Computed values

| Crystal | Case | Theory | Remark | Result |
|---|---|---|---|---|
| silicon (100) surface (2×1) whose dimers each carry one hydrogen atom and one OH group, with all the groups on the same side of the row | N atom (in C12H31MoN4; bonded to C and Mo; one of 2 alike) of reacted Mo(NtBu)2(NMe2)2 (turned into C12H31MoN4 (with H from the slab, on O)), areal coverage of 0.42 per square nanometer | r2SCAN on r2SCAN+rVV10 geometries | the surface is metastable, as it has a lower form; other products may be lower | Bader charge of N (ground state) -1.12 e; range of the initial-state N 1s shifts over the like atoms (highest less lowest) 0.18 eV |
| F on N's site in a stack of monoclinic HfO₂(010) between TiN(001) electrodes with 7.5 more O per nm² | interface 1, electrode-side interfacial plane, coordination 5 Ti, 9.4×10^13 cm^-2 | PBEsol | one site in one model; includes a wider rearrangement of the stack; only its sign was checked against measurements | shift of the electron barrier (positive if the effective work function rises) 0.05 eV |
| α-quartz SiO₂ | fluorine–aluminum complex (FO–AlSi), energetically preferred configuration in each charge state | HSEsol | the supercell may bias an open shell's anisotropy; not checked against measurements | lowest principal value of the elastic dipole (positive if it expands the crystal) (charge +1, Fermi level at the valence band top) -1.4 eV; middle principal value of the elastic dipole (positive if it expands the crystal) (charge +1, Fermi level at the valence band top) 1.6 eV; highest principal value of the elastic dipole (positive if it expands the crystal) (charge +1, Fermi level at the valence band top) 5.3 eV |
| Re monomer on Mo(110) | - | r2SCAN+rVV10 | this method missed its lab check on barriers | hopping diffusion barrier in the easiest direction 0.786 eV |